First-principles data

With r²SCAN+rVV10, we obtain for gold-197 Mössbauer spectra of BaAuP (No. 198) an electric quadrupole splitting at the gold nucleus of 6.38 mm/s, an electric field gradient V$_{zz}$ at Au of 60.2 ×10²¹ V/m² and an Au-site field-gradient asymmetry parameter of 0.00.

Calculations on iridium-193 Mössbauer spectra of Ni$_5$IrTe$_{12}$ (No. 12) with r²SCAN+rVV10 yield an electric quadrupole splitting at the iridium nucleus of 1.52 mm/s, an electric field gradient V$_{zz}$ at Ir of 9.85 ×10²¹ V/m² and an Ir-site field-gradient asymmetry parameter of 0.05.

Calculations on iridium-193 Mössbauer spectra of Ni$_4$IrGa$_5$ (No. 123) with r²SCAN yield an electric quadrupole splitting at the iridium nucleus of 1.32 mm/s, an electric field gradient V$_{zz}$ at Ir of 8.55 ×10²¹ V/m² and an Ir-site field-gradient asymmetry parameter of 0.00.

With r²SCAN+rVV10, we obtain for the 193Ir Mössbauer spectrum of IrWSe4 (Cm) an electric quadrupole splitting at the iridium nucleus of 1.88 mm/s, an electric field gradient V$_{zz}$ at Ir of 12.2 ×10²¹ V/m² and an Ir-site field-gradient asymmetry parameter of 0.13.

With r²SCAN, we obtain for gold-197 Mössbauer spectra of Zr$_2$MnAu (No. 123) an electric quadrupole splitting at the gold nucleus of -2.39 mm/s, an electric field gradient V$_{zz}$ at Au of -22.5 ×10²¹ V/m² and an Au-site field-gradient asymmetry parameter of 0.00.

With r²SCAN, we obtain for gold-197 Mössbauer spectra of La$_2$Ir$_4$AuAs$_3$ (No. 115) an electric quadrupole splitting at the gold nucleus of -0.06 mm/s, an electric field gradient V$_{zz}$ at Au of -0.59 ×10²¹ V/m² and an Au-site field-gradient asymmetry parameter of 0.00.

With r²SCAN, we obtain for iridium-193 Mössbauer spectra of Ti$_3$IrGa$_2$ (No. 123) an electric quadrupole splitting at the iridium nucleus of -3.55 mm/s, an electric field gradient V$_{zz}$ at Ir of -23.0 ×10²¹ V/m² and an Ir-site field-gradient asymmetry parameter of 0.00.

Calculations on the 193Ir Mössbauer spectrum of FeCoIr (I4mm) with r²SCAN yield an electric quadrupole splitting at the iridium nucleus of 0.46 mm/s, an electric field gradient V$_{zz}$ at Ir of 2.96 ×10²¹ V/m² and an Ir-site field-gradient asymmetry parameter of 0.00.

Calculations on gold-197 Mössbauer spectra of Ti$_2$AuSn (No. 139) with r²SCAN yield an electric quadrupole splitting at the gold nucleus of -2.81 mm/s, an electric field gradient V$_{zz}$ at Au of -26.5 ×10²¹ V/m² and an Au-site field-gradient asymmetry parameter of 0.00.

Calculations on iridium-193 Mössbauer spectra of Sc$_3$Rh$_2$Ir (No. 164) with r²SCAN yield an electric quadrupole splitting at the iridium nucleus of 0.07 mm/s, an electric field gradient V$_{zz}$ at Ir of 0.48 ×10²¹ V/m² and an Ir-site field-gradient asymmetry parameter of 0.00.

Calculations on iridium-193 Mössbauer spectra of Zr$_6$IrCu$_5$ (No. 65) with r²SCAN yield an electric quadrupole splitting at the iridium nucleus of 0.30 mm/s, an electric field gradient V$_{zz}$ at Ir of 1.94 ×10²¹ V/m² and an Ir-site field-gradient asymmetry parameter of 0.00.

Calculations on gold-197 Mössbauer spectra of Ba$_6$PtAu$_2$ (No. 14) with r²SCAN yield an electric quadrupole splitting at the gold nucleus of -1.22 mm/s, an electric field gradient V$_{zz}$ at Au of -11.5 ×10²¹ V/m² and an Au-site field-gradient asymmetry parameter of 0.03.

Calculations on gold-197 Mössbauer spectra of Ba$_8$Pt$_2$AuIn (No. 10) with r²SCAN yield an electric quadrupole splitting at the gold nucleus of -1.61 mm/s, an electric field gradient V$_{zz}$ at Au of -14.0 ×10²¹ V/m² and an Au-site field-gradient asymmetry parameter of 0.70.

With r²SCAN, we obtain for iridium-193 Mössbauer spectra of Fe$_4$IrGa (No. 123) an electric quadrupole splitting at the iridium nucleus of -0.99 mm/s, an electric field gradient V$_{zz}$ at Ir of -6.44 ×10²¹ V/m² and an Ir-site field-gradient asymmetry parameter of 0.00.

Calculations on iridium-193 Mössbauer spectra of Rh$_2$IrIn$_3$ (No. 65) with r²SCAN yield an electric quadrupole splitting at the iridium nucleus of -0.28 mm/s, an electric field gradient V$_{zz}$ at Ir of -1.75 ×10²¹ V/m² and an Ir-site field-gradient asymmetry parameter of 0.47.

With r²SCAN, we obtain for gold-197 Mössbauer spectra of Ag$_5$Au (No. 38) an electric quadrupole splitting at the gold nucleus of -0.57 mm/s, an electric field gradient V$_{zz}$ at Au of -5.41 ×10²¹ V/m² and an Au-site field-gradient asymmetry parameter of 0.10.